DFT results

RhRu2Y3 [P4/mmm] by DFT-r2SCAN -> volume per atom 19.6 Å³ per atom